First-principles data

Formula, Space group, Case, Method, Remark, Defect formation energy [eV]
Cu9 In2 Ti1, C2/m, "Cu_In[0] defect, pure-element reservoirs, 36-atom supercell", DFT-HSE06, doubtful: it includes the strain energy of another functional's geometry, 0.5
Mn4CuAl5, P4/mmm, "neutral Al-on-Mn antisite (site 2 of 2), 40-atom cell, from the pure elements", DFT-PBEsol, -, 0.6
Hg5 Te6 Zn1, P3m1, "V_Hg[0] defect (site 4 of 5), pure-element reservoirs, 48-atom supercell", r2SCAN+D4, doubtful: it includes the strain energy of another functional's geometry, 1.5
HfZrSSe3, P2/m, "neutral Zr vacancy (next to 2 S and 4 Se), 24-atom cell, from the pure elements", PET-OMat-S+D3(BJ) (machine-learned potential), -, 7.2
Li3 Nb4 O12 Sr1, Im-3, "V_Li[0] defect, pure-element reservoirs, 40-atom supercell", SevenNet-0 (machine-learned potential), -, 1.8
Ir1 Rh1 Ti4, P4/mmm, "V_Ti[0] defect (next to 1 Ir, 4 Rh and 9 Ti), pure-element reservoirs, 24-atom supercell", PET-OMat-S (machine-learned potential), -, 2.9
TaNb6In, Pm-3, "neutral N interstitial, 32-atom cell, from the pure elements", SOGGA, doubtful: it includes the strain energy of another functional's geometry, -1.8
As4 K7 Nb1, Pmn21, "V_K[0] defect (11-fold site), pure-element reservoirs, 24-atom supercell", SevenNet-l3i5+D3(BJ) (machine-learned potential), -, 1.1